First-principles data

| crystal | symmetry | functional | lowest zone-center optical phonon frequency (negative if imaginary) [1/cm] |
|---|---|---|---|
| ordered Ta₀.₅Nb₀.₅P | Cm | PET-OMat-S (machine-learned potential) | 133.4 |
| In3Ga5Se8 | Cm | PET-OMAD-S+D3(BJ) (machine-learned potential) | 37.86 |
| YScInN₃ | Imm2 | DFT-PBEsol | 119.8 |
| Ti₂CoCu | P2₁/m | PET-OMat-S (machine-learned potential) | 102.2 |